Calculated properties

We ran r²SCAN+U+rVV10 on triclinic TlMnFeCl5 (#2) and found that its electron mass (at 5° from c) is 29 m_e.